Task: estimate the r2SCAN+rVV10 result for polar orthorhombic (Pca21) Hf0.5Zr0.5O2 with Sc on 12.5% of the cation sites and compensating vacancies on 3.12% of the O sites ((111) film at -2% biaxial strain, one quasi-random Hf14Zr14Sc4O62 cell) (remark: the polar phase is strongly distorted).
Answer: effective coordination number of Sc 6.3, mean bond length of Sc 2.132 Å, effective coordination number of Hf 6.6, mean bond length of Hf 2.114 Å, effective coordination number of Zr 6.6 and mean bond length of Zr 2.137 Å

Task: estimate the r2SCAN+rVV10 result for tetragonal (P42/nmc) Hf0.5Zr0.5O2 with La on 3.12% of the cation sites, Sc on 3.12% of the cation sites and compensating vacancies on 1.56% of the O sites (stress-free, one quasi-random Hf15Zr15LaScO63 cell) (remark: the tetragonal cell is distorted, and is tetragonal only on average).
Answer: effective coordination number of Sc 6.2, mean bond length of Sc 2.152 Å, effective coordination number of O 3.4 and mean bond length of O 2.145 Å